Simulation summary

RPBE//r²SCAN+rVV10 gives the etch step (*O)2SiF2 + HF(g) + NH3(g) → (*O)SiF3 + *OH + NH3(g) (HF breaking the Si-O back bond, with NH3 as the proton's relay; once the site has reacted with 1 HF) on amorphous SiO2 surface bearing 4.1 OH per square nanometre (initial first coordination shell of one Si: F at 1.57, 1.57 Å and O at 1.61, 1.61 Å, in-plane cell area 1.45 nm²) (remark: not checked against measurements; a better way to the gas may need less; one patch of a glass that a learned potential made; one site of one small amorphous model; the surface is metastable, as it has a lower form) a desorption energy of the product molecule of 0.29 eV.